Simulation summary

According to DFT-PBEsol, monoclinic hafnium oxide (+1.5% shear strain between [100] and [010]) has a lowest q = 0 optical phonon frequency ν_opt (minus sign if imaginary) of 115.0 cm-1, a direction-averaged optical dielectric constant of 4.949 and an orientationally averaged refractive index in the long-wavelength limit of 2.225. Measurements on HfO2 (monoclinic, P21/c) find a refractive index of 1.88 (film, at 630 nm, sputtered 120 min, 410 nm thick, spectrophotometry). Measurements on unstrained HfO2 (phase not stated) find an electronic permittivity of 4 (from refractive index squared).